transition-state theory on rev-vdW-DF2//r2SCAN+rVV10 run on non-crystalline HfO2 with 6.7 surface OH groups per square nanometer, reaction O-H* + PH2(tBu) → O-PH(tBu)* + H2 (PH2(tBu) = (tert-butyl)phosphine), surface cell area 1.19 nm², p = 10 Pa (remark: this method missed its lab check on sticking probabilities; one patch of a glass that a learned potential made; other bonds change too; with estimated vibrations) finished: log10 of the net rate per site in s⁻¹ at 150 °C, ignoring competing reactions = -16.5, log10 of the net rate per site in s⁻¹ at 250 °C, ignoring competing reactions = -13.6, log10 of the net rate per site in s⁻¹ at 350 °C, ignoring competing reactions = -11.6, log10 of the net rate per site in s⁻¹ at 450 °C, ignoring competing reactions = -10.1
RPBE//r2SCAN+rVV10 run on Si(100)-(2×1) slab fully F-capped at the dimers, one F per dimer atom, etch step (*Si)SiF3 + *Ge-F → *Si + *Ge + SiF4(g) (SiF4 leaving, with a neighbour's F; once the site has reacted with 2 F2; Ge in place of one of the site's Si neighbours), in-plane supercell area: 1.18 nm2 (remark: r2SCAN+rVV10 missed its lab check on desorption) finished: reaction energy to the separated products = -1.22 eV, energy to desorb the gaseous product = -0.26 eV
ωB97M-V//ωB97X-D3(BJ) run on gas-phase dissociative ionization e⁻ + MoCl2(PMe3)2 → MoCl2(PMe3)⁺ + PMe3 + 2 e⁻ (remark: not checked against measurements; a ground state's spin is unsure) finished: thermodynamic threshold energy at 0 K = 8.39 eV
TASK on r2SCAN+rVV10 geometries run on 2H-phase MoTe2 (P63/mmc) with 12.5% substitution of Ta for Mo (dopant density 1.6×10²¹ cm⁻³), non-SOC calculation, bulk layered phase, ordered array of charge-neutral dopants, undoped lattice constants from r2SCAN+rVV10 (remark: not checked against measurements) finished: doping-induced valence band edge shift (aligned at the host cores) = 0.151 eV, valence-band-edge spectral weight after doping = 91 %, Ta contribution to the valence band maximum = 8.3 %, spin splitting at the top of the valence band (E_minority − E_majority) = 0.046 eV, doping-induced conduction band edge shift (aligned at the host cores) = 0.084 eV, spectral weight retained by the conduction band edge = 91 %
r2SCAN ΔSCF on r2SCAN+rVV10 geometries run on bare (0001)-oriented ruthenium surface, S atom (bonded to 2 H, and to 2 Ru of the surface) of intact adsorbed H2S, coverage 0.99 × 10¹⁴ cm⁻² (remark: at best metastable, as a reacted form is lower) finished: S 2p3/2 core-electron binding energy (CEBE) from EF on a scale anchored to one measured line = 164.23 eV
HSE06 on r2SCAN geometries run on a-InGaZnO4 (cooling rate 270 K/ps), Ga atom (bonded to 4 O; 2.54 Å from the defect) at interstitial H (charge -1; as a hydroxyl; nearest metals Ga at 2.5 Å, Zn at 2.6 Å, Zn at 2.7 Å, In at 2.7 Å and Zn at 2.8 Å) (remark: such values missed their lab check; a learned potential made the glass; it may ionize in a larger cell; metals trap two of the electrons, and in HSE06 such forms are almost never as stable as charge +1; includes a lasting rearrangement of the glass) finished: ⁷¹Ga C_Q = 22.8 MHz
rev-vdW-DF2//r2SCAN+rVV10 run on Cl adsorbed on clean Ag(100), coverage 9.0 nm⁻², reaction HCl(g) → Cl(surface) + 1/2 H2(g), in-plane supercell area: 1.33 nm2 (remark: r2SCAN+rVV10 missed its lab check; a rebuilt layer, which a real surface needn't reach) finished: coverage-averaged reaction energy, 0 → this coverage = -0.59 eV
HSE06 run on wurtzite AlN with Ca on 4.17% of the cation sites and Ge on 4.17% of the cation sites, stress-free, one quasi-random Al44Ca2Ge2N48 cell finished: static dielectric constant perpendicular to c at fixed strain = 7.98, static dielectric constant parallel to c at constant strain, ε∥^S = 9.45
r2SCAN + Boltzmann transport with a constant mean free path run on magnesium aluminum silicide (MgAl2Si2) (P-3m1, No. 164), r2SCAN lattice parameters and atomic positions (remark: this method missed its lab check; the bands' parts of the mean Hall coefficient nearly cancel, so unequal scattering could change even its sign) finished: low-field Hall coefficient R0 for H ∥ a at T = 295 K = -7.83 ×10⁻¹⁰ m³/C, weak-field ordinary Hall constant at 295 K for a c-axis field (positive if hole-like) = -25.3 ×10⁻¹⁰ m³/C, ordinary Hall coefficient R0 in the weak-field limit at 295 K, averaged over directions (negative for electron-like carriers) = -13.7 ×10⁻¹⁰ m³/C
PBE0-D3(BJ)//ωB97X-D3(BJ) run on RhH(PF3) + PF3 dissociation channel of the isolated RhH(PF3)2 molecule (remark: not checked against measurements) finished: ΔE_diss(0 K) = 1.59 eV
rev-vdW-DF2//r2SCAN+rVV10 run on methyl-functionalized amorphous SiO2 (model of SiOCH) with 2.8 Si-CH3/nm² and 1.4 OH/nm², reaction O-H* + SiMe2(nBu)(NMe2) → O-SiMe2(nBu)* + HNMe2 (SiMe2(nBu)(NMe2) = butyl(dimethylamino)dimethylsilane), 1.45 nm² periodic slab model (remark: not checked against measurements; one patch of a glass that a learned potential made; the slab may have a lower form) finished: reaction energy from the separated reactants to the adsorbed products = -1.45 eV, E(separated products) − E(separated reactants) = -1.19 eV, ΔE_des (gaseous product) = 0.26 eV
rev-vdW-DF2 run on a 3-atom Fe cluster on monolayer MoS2, unreacted with the surface (remark: the same calculation in r2SCAN+rVV10 missed its lab check; rests on an intact structure that is metastable against reacting with the surface) finished: energy of the heaped or upright form less the flat-lying form = -0.07 eV
ωB97M-V//ωB97X-D3(BJ) run on gas-phase dissociative electron attachment e⁻ + ZrCl3(OiPr) → ZrCl2(OiPr)⁻ + Cl (remark: not checked against measurements) finished: thermodynamic threshold energy at 0 K = 4.05 eV
CCSD(T)//PBE0-D3(BJ) run on gas-phase reaction SiH(NMe2)3 → Si(NMe2)2 + HNMe2 (remark: not checked against measurements) finished: ΔH^‡(298 K), single step = 296.1 kJ mol⁻¹
r2SCAN+rVV10 run on a shorted capacitor of tetragonal (P4mm) PbTiO3 (001) between SrO-ended SrRuO3(001) electrodes, 17 cation planes thick, ending in TiO2, cubic perovskite SrRuO3 strained to fit the film, abrupt single-domain model, with Sn in place of all the outermost cations at its top interface, polarized away from the top interface, planes counted from the interface that the polarization points away from (remark: not checked against measurements) finished: layer-resolved density of states at EF for cation layer 7 = 2.5e-06 per eV per cation, layer-resolved density of states at EF for cation layer 8 = 6.5e-07 per eV per cation, layer-resolved density of states at EF for cation layer 9 = 6e-07 per eV per cation, layer-resolved density of states at EF for cation layer 10 = 5.2e-06 per eV per cation, layer-resolved density of states at EF for cation layer 11 = 1.4e-05 per eV per cation, layer-resolved density of states at EF for cation layer 12 = 4.6e-05 per eV per cation
DD-r2SCAN run on β-Si3N4, zirconium dopant on a silicon site, lowest-energy configuration for each charge state (remark: not checked against measurements) finished: acceptor level (-/0) above Ev = 5.08 eV, pressure coefficient of the energy separation from the VBM up to the (0/-1) level = 10 meV/GPa, pressure coefficient of the (0/-1) transition level relative to the conduction band, as depth below the CBM = 4 meV/GPa